Calculated properties

r²SCAN+rVV10 run on α-cristobalite SiO₂(101) surface with 4.9 single silanol groups per nm², band of the rock of CH3 bonded to N (the 2nd highest in wavenumber of 3 such; 3 modes per cell) at the reacting site after the step O-H* + HfCp(NMe2)3 → O-Hf(NMe2)3* + CpH, 1.6 nm² cell (remark: such values missed their lab check in r2SCAN+rVV10; the product may have lower forms) finished: intensity-weighted band center in the harmonic approximation = 1156 cm⁻¹, harmonic frequency with H replaced by D = 927 cm⁻¹